{"compound": "Tl2BaI4", "space_group": "Cmmm", "method": "r2SCAN+rVV10 shifted to the HSE06 gap", "long-wavelength refractive index": 2.13, "electronic contribution to the dielectric constant": 4.55, "refractive index n (λ = 589 nm)": 2.27, "zero-frequency electronic birefringence Δn(0)": 0.054, "optical birefringence at 589 nm": 0.066, "Abbe value": 11}
{"compound": "Rb3Ag2MgF9", "space_group": "P-3m1", "method": "DFT-r2SCAN", "hole effective mass in the ab plane [m₀]": 1.5, "hole effective mass along [001] [m₀]": 4.3}
{"compound": "Zr2Fe3Ni", "space_group": "R-3m", "method": "DFT-r2SCAN", "cell volume per atom [Å3/atom]": 14.5}
{"compound": "La3Pt7Ga4", "space_group": "C2/m", "method": "DFT-r2SCAN", "reflectance at a wavelength of 450 nm [%]": 51, "reflectance at a wavelength of 550 nm [%]": 51, "reflectance at a wavelength of 633 nm [%]": 51, "reflectance at a wavelength of 650 nm [%]": 51}
{"compound": "CaAu2Zn3", "space_group": "P6/mmm", "method": "DFT-r2SCAN", "Fermi-level density of states [per eV per atom]": 0.36}
{"compound": "Pt3Au", "space_group": "R-3m", "method": "DFT-r2SCAN", "bulk modulus B [GPa]": 238}
{"compound": "Ag2HgGeS4", "space_group": "I-42m", "method": "DFT-HSE06", "calculated band gap [eV]": 1.23}
{"compound": "Ba2In3GaAl4", "space_group": "P-4m2", "method": "DFT-r2SCAN", "abs. cross section per particle volume (small sphere in water, 400–700 nm) [μm²/μm³]": 11, "abs. cross section per particle volume (small sphere in water, 700–1350 nm) [μm²/μm³]": 4.8}
{"compound": "TiTaCu", "space_group": "P4/nmm", "method": "DFT-r2SCAN", "elastic constant C11 [GPa]": 203, "elastic constant C12 [GPa]": 135, "elastic constant C13 [GPa]": 130, "elastic constant C33 [GPa]": 230, "elastic constant C44 [GPa]": 77.3, "elastic constant C66 [GPa]": 85.1}
{"compound": "La4Ti9Si4O30", "space_group": "C2/m", "method": "r2SCAN+U", "La 5d partial density of states at the Fermi level per eV per La atom": 0.007, "La 4f partial density of states at the Fermi level per eV per La atom": 0.008, "Ti 3d partial density of states at the Fermi level per eV per Ti atom": 0.17, "Si 3p partial density of states at the Fermi level per eV per Si atom": 0.00, "O 2p partial density of states at the Fermi level per eV per O atom": 0.008}
{"compound": "ZrNiIr", "space_group": "P6_3/mmc", "method": "DFT-r2SCAN", "calculated band gap [eV]": 0.00}
{"compound": "Mn3Fe4V6O24", "space_group": "P-1", "method": "r2SCAN+U shifted to the HSE06 gap", "long-wavelength refractive index": 2.20, "electronic contribution to the dielectric constant": 4.83, "refractive index n (λ = 589 nm)": 2.35, "zero-frequency electronic birefringence Δn(0)": 0.082, "optical birefringence at 589 nm": 0.107, "direct absorption onset at α = 1 μm⁻¹ [eV]": 2.41}
{"compound": "LaNiZnGa2", "space_group": "Imm2", "method": "DFT-r2SCAN", "mean Bader charge on lanthanum atoms [e]": 1.51, "mean Bader charge on nickel atoms [e]": -0.67, "mean Bader charge on zinc atoms [e]": -0.12, "mean Bader charge on gallium atoms [e]": -0.36}
{"compound": "YNiPd2Ga4", "space_group": "R-3m", "method": "DFT-r2SCAN", "bulk modulus B [GPa]": 116}
{"compound": "Zr2AuGa3", "space_group": "Cm", "method": "DFT-r2SCAN", "Fermi-level density of states [per eV per atom]": 0.39}
{"compound": "La2V3Si4", "space_group": "P2_1/c", "method": "DFT-r2SCAN", "EFG Vzz (La) [×10²¹ V/m²]": 15.8, "η of the EFG at La": 0.37, "magnitude of e²qQ/h at the La site [MHz]": 78.6, "highest-frequency La NQR line [MHz]": 16.6}